{"compound": "Tl₂WBr₆", "space_group": "Fm3̄m", "method": "BEEF-vdW", "cell volume per atom [Å³/atom]": 34.1}
{"compound": "Heusler MnCo₂Si", "system": "-2.4% biaxial strain parallel to (001)", "method": "PET-OMat-S (machine-learned potential)", "ΔE vs. the undeformed cell [meV per atom]": 8.711, "direction-averaged in-plane stress σip (positive for tension) [GPa]": -4.724}